{"formula": "PaCuCsS4", "sg": "P21/m, No. 11", "xc": "r2SCAN+rVV10", "copper 3d density of states at the Fermi energy per eV per copper atom": 0.12, "protactinium 6d density of states at the Fermi energy per eV per protactinium atom": 0.024, "protactinium 5f density of states at the Fermi energy per eV per protactinium atom": 0.20, "sulfur 3p density of states at the Fermi energy per eV per sulfur atom": 0.11}
{"formula": "BiRhSb", "sg": "P21/c, No. 14", "xc": "r2SCAN meta-GGA", "rhodium 4d density of states at the Fermi energy per eV per rhodium atom": 0.078, "bismuth 6s density of states at the Fermi energy per eV per bismuth atom": 0.010, "bismuth 6p density of states at the Fermi energy per eV per bismuth atom": 0.091, "antimony 5s density of states at the Fermi energy per eV per antimony atom": 0.016, "antimony 5p density of states at the Fermi energy per eV per antimony atom": 0.078}
{"formula": "Sc4Cu2ZnGa", "sg": "R-3m", "xc": "r2SCAN meta-GGA", "scandium 3d density of states at the Fermi energy per eV per scandium atom": 0.83, "copper 3d density of states at the Fermi energy per eV per copper atom": 0.15, "zinc 3d density of states at the Fermi energy per eV per zinc atom": 0.014, "gallium 4s density of states at the Fermi energy per eV per gallium atom": 0.013, "gallium 4p density of states at the Fermi energy per eV per gallium atom": 0.43}
{"formula": "Au2AsTe", "sg": "Cm", "xc": "r2SCAN+rVV10", "gold 5d density of states at the Fermi energy per eV per gold atom": 0.095, "arsenic 4s density of states at the Fermi energy per eV per arsenic atom": 0.023, "arsenic 4p density of states at the Fermi energy per eV per arsenic atom": 0.36, "tellurium 5s density of states at the Fermi energy per eV per tellurium atom": 0.008, "tellurium 5p density of states at the Fermi energy per eV per tellurium atom": 0.50}